{"formula": "MgCd3Ta2Pd18", "sg": "I4mm, No. 107", "xc": "HSE06", "remark": "doubtful: it includes the strain energy of another functional's geometry", "enthalpy of mixing ΔH_mix from the P4/mmm end members Mg2TaPd9 and Cd2TaPd9 [meV/atom]": 0.097}